Computed values

Si-C cleavage by F⁻(aq) in Si(OH)3-CH2SiH3 (cluster model for SiC or SiCO), associative pathway, 2 additional explicit waters, etchant concentration 1 mol/L
functional: DLPNO-CCSD(T)/CBS//B3LYP-D4 plus ωB97M-V/SMD solvation
remark: this method missed its lab check
Gibbs energy of the reactant complex relative to the separated reactants (25 °C): 1.9 kJ/mol
Gibbs energy of the first transition state relative to the separated reactants (Si-F forms, 25 °C): 38.5 kJ/mol
Gibbs energy of the intermediate relative to the separated reactants (adduct, 25 °C): 26.3 kJ/mol
Gibbs energy of the second transition state relative to the separated reactants (Si-C breaks and H transfer, 25 °C): 115.1 kJ/mol
Gibbs energy of the product complex relative to the separated reactants (25 °C): -62.9 kJ/mol